Al₃P₂As [Imm2], +1% biaxial strain in the (100) plane
functional: hybrid DFT (HSE06)
theoretical band gap: 2.07 eV

InGa4AlP6 [P3m1]
functional: DFT (r2SCAN)
theoretical band gap: 1.61 eV

SnSi5C6 [P3m1], -1.6% biaxial strain in the (0001) plane
functional: hybrid DFT (HSE06)
theoretical band gap: 1.38 eV

Na₂PtSe₂ [Cmc2₁], +2.4% uniaxial strain along [010]
functional: evGW@r2SCAN
theoretical band gap: 2.34 eV